First-principles data

compound  symmetry  case  functional  median MFP of heat-carrying phonons [nm]  median speed of heat-carrying phonons [km/s]  median phonon scattering time for heat-carrying modes [ps]
Sn3S4  C2/m  at 300 K  r2SCAN+rVV10  6.4  1.9  3.7
LuGaO3  P63cm  at 300 K  r²SCAN  140  3.1  36
Gd7CoI12  P1  at 300 K  r2SCAN+rVV10  28  1.4  18
kieserite-type NiSeO₄·H₂O  -  temperature: 300 K  r2SCAN+U  24  2.7  8.4
V₄MgO₁₀  No. 2  temperature: 300 K  r2SCAN+U  49  3.5  12
ordered Ga₀.₈₇₅Al₀.₁₂₅As  No. 216  temperature: 300 K  r²SCAN  320  2.6  100
Ba2Cu(BO3)2  C2/m  at 300 K  r²SCAN  13  2.4  5.8
PdTi2S6  P-1  at 300 K  r2SCAN+rVV10  30  2.8  9.9
NiGeO₃  No. 148  temperature: 600 K  r2SCAN+U  28  4.0  6.2
ordered InSb₀.₁₂₅As₀.₈₇₅  No. 216  temperature: 300 K  r2SCAN+rVV10  330  2.2  190
CrYSeO₆  No. 163  temperature: 300 K  r2SCAN+U  37  3.5  11
CuInF6  R-3  at 300 K  r²SCAN  36  3.2  12